Calculated properties

Formula	Symmetry	Functional	Atomic volume [Å3/atom]
NpMnZn₂O₆	#148	r²SCAN+U	12.0
CsTlB₂H₈	#166	r2SCAN	14.6